Calculated properties

Calculations on substitutional Sb on the Sn site (site 2 of 4) in ordered Sn0.4Si0.1Ge0.5 (No. 44) (5% Sb-doped) with r2SCAN meta-GGA yield a lattice parameter a of 4.263 Å, a b of 4.254 Å, a unit-cell parameter c of 30.20 Å, a mean distance between the dopant and its 4 nearest neighbours of 2.661 Å and a lattice volume change on a per-atom basis of 0.451 %.
Calculations on the (11-20) surface plane of Ga2Al3P4As (No. 160) (7.9 Å slab) with DFT (PBE) yield a nearest-neighbor distance averaged over all atoms of 2.362 Å, a slab thickness between the outermost nuclei of 6.707 Å and a minimum interatomic distance of 2.334 Å.